Within PBEsol, Sn$_2$CuPdAg$_4$ (Pm, No. 6) is found to have a density of states N(E) averaged over approximately E$_F$ ± 0.4 eV of 0.310 states/eV per atom.

The (110) surface of AgO4I (I-42m) (3.7 Å film) was studied in PBE (remark: doubtful), where its calculated minimum direct band gap equals 1.299 eV.

Within optB88-vdW, the (100) Ga$_5$NP$_3$As surface (Imm2, No. 44) (3.8 Å thin film) (remark: doubtful: it includes the strain energy of another functional's geometry) is found to have a surface energy per unit area of 0.7 J m-2.

AlGa2B3N3P3 (P31m) was studied in PBE (remark: doubtful), where its total (electronic + ionic) dielectric constant equals 11.